First-principles data

Calculations on the (01-12) face of rhombohedral NiCo₃Y₂ [#166] (a half layer of CoNi termination above Y) with r2SCAN yield a Co magnetic moment (topmost sites, within atomic spheres) of 1.85 Bohr magnetons.
With DD-RSH-CAM, we obtain for a Cu vacancy defect in tetragonal CuLaOS [#129] an ε(−1/0) − E_v of 0.04 eV and an E_c − ε(−1/0) of 3.50 eV.
With DD-RSH-CAM, we obtain for C on O's site in MgSeO4 [Cmcm] (site 8g at 0.25 0.47 0.25) (remark: further charges may be stable) an ε(+1/+2) − E_v of 3.46 eV, an E_c − ε(+1/+2) of 4.61 eV, an ε(0/+1) − E_v of 6.50 eV, an E_c − ε(0/+1) of 1.56 eV, an ε(−2/0) − E_v of 7.77 eV and an E_c − ε(−2/0) of 0.29 eV.
With r2SCAN, we obtain for the (010) face of orthorhombic PtNa₂Se₂ [#36] (Se termination above Na, from the bulk band edges) an ionization potential of 4.33 eV.